According to SevenNet-l3i5 (machine-learned potential), CoSn4(110) surface [I41/acd] (6.5 Å thin film) has a surface energy of 0.53 J/m².